According to r²SCAN, the neutral point defect Cᵢ in Ag₁₂Zn₃Ga in P4/mmm (32-atom simulation cell) (remark: doubtful) has a D(E) averaged from about 0.4 eV below to about 0.4 eV above EF of 0.252 states/eV per atom.
According to r²SCAN, the point defect Ga_{Si} (next to 6 Pt and 3 Zr) in Zr₃Pt₄Si₄ in C2/m (sublattice concentration 1/12) has a D(E) averaged from about 0.4 eV below to about 0.4 eV above EF of 0.320 states/eV per atom.
At the HSE level, a neutral Ag vacancy in Ba2Mg3Ag in R-3m (24-atom cell) shows a D(E) averaged from about 0.4 eV below to about 0.4 eV above EF of 0.767 states/eV per atom.
According to r²SCAN, the neutral point defect V_{Mo} (site 2 of 3) in Hf₂Ta₃Mo₃C₈ in P1 (32-atom simulation cell) has a D(E) averaged from about 0.4 eV below to about 0.4 eV above EF of 0.284 states/eV per atom.